DFT results

compound; system; theory; remark; result
hydroxylated α-Al2O3(0001), with 15.3 bridging OH per nm²; reaction O-H* + SnMe4 → O-SnMe3* + CH4 (first ligand exchange), 1.37 nm² cell; r2SCAN+rVV10; -; length of the newly formed Sn–O bond in the product 1.99 Å
α-cristobalite SiO2(101) surface with 4.9 single silanol groups/nm²; "reaction Zr-O-H* + Sn(NMe2)4 → Zr-O-Sn(NMe2)3* + HNMe2 (next cycle's ligand exchange; following O-H* + ZrCl4 → O-ZrCl3* + HCl and then O-ZrCl3* + H2O → O-ZrCl2(OH)* + HCl and then O-ZrCl2(OH)* + H2O → O-ZrCl(OH)2* + HCl and then O-ZrCl(OH)2* + H2O → O-Zr(OH)3* + HCl; the grafted Zr is bonded to one O and one OH of the surface), 1.63 nm² surface cell"; r2SCAN+rVV10; -; length of the newly formed Sn–O bond in the product 2.03 Å
hydroxylated rutile-phase SnO2(110) bearing 4.7 terminal and 4.7 bridging OH groups per nm²; "reaction O-Sn(NMe2)3* + O → O-SnO(NMe2)2* + NMe2 (ligand's substitution by a radical; following O-H* + Sn(NMe2)4 → O-Sn(NMe2)3* + HNMe2; the grafted Sn is bonded to one O and one OH of the surface), surface cell area 1.29 nm²"; r2SCAN+rVV10; "sensitive to the slab's thickness; the starting surface has a lower form"; Sn-O bond length of the newly formed bond in the product 1.90 Å
hydroxylated wurtzite ZnO (0001) bearing 5.6 bridging OH/nm²; reaction O-H* + SnCl4 → O-SnCl3* + HCl (first ligand exchange), 1.08 nm² surface cell; r2SCAN+rVV10; "other bonds change too; the polar slab has an unscreened field"; length of the newly formed Sn–O bond in the product 1.93 Å